Simulation summary

Compound & Case & Functional & Remark & Result \\
\hline
amorphous 1:1:2 indium-gallium-zinc oxide & Zn atom (bonded to 4 O; 3.07 Å from the defect) at an O vacancy holding one H (charge -1; as H on metal; the missing O was bonded to 2 Ga and 1 Zn; nearest metals In at 1.8 Å, Zn at 2.1 Å, Ga at 2.7 Å, In at 3.0 Å and Ga at 3.1 Å) & r²SCAN & such values missed their lab check; a learned potential made the glass; it may ionize in a larger cell; metals trap two of the electrons, and in HSE06 such forms are almost never as stable as charge +1 & quadrupole coupling C_Q of ⁶⁷Zn -18.3 MHz; field-gradient asymmetry η 0.52 \\
amorphous 4:2:3 indium-gallium-zinc oxide & Zn atom (bonded to 5 O; to 4 O without the defect; 3.96 Å from the defect) at an O vacancy holding one H (charge +1; as H on metal; the missing O was bonded to 1 In, 1 Ga and 1 Zn; nearest metals Ga at 1.9 Å, Zn at 2.3 Å, In at 2.6 Å, Zn at 3.0 Å and In at 3.5 Å) & LAK on r2SCAN geometries & such values missed their lab check; a learned potential made the glass & quadrupole coupling C_Q of ⁶⁷Zn 19.2 MHz \\
InGaZnO4 (amorphous, quench rate = 3 K/ps) & Zn atom (bonded to 5 O at 1.97 to 2.28 Å), pristine, quenched model 3 & r²SCAN & such values missed their lab check; a learned potential made the glass & quadrupole coupling C_Q of ⁶⁷Zn 18.0 MHz; field-gradient asymmetry η 0.73 \\
a-Ga-Zn-O (cation ratio Ga:Zn = 1:1) & Zn atom (bonded to 4 O; 1.83 Å from the defect) at an O vacancy (charge 0; the missing O was bonded to 1 Ga and 3 Zn; nearest metals Ga at 1.6 Å, Zn at 1.8 Å, Zn at 2.5 Å, Zn at 2.7 Å and Ga at 3.6 Å) & r²SCAN & such values missed their lab check; a learned potential made the glass & quadrupole coupling C_Q of ⁶⁷Zn 20.5 MHz; field-gradient asymmetry η 0.78 \\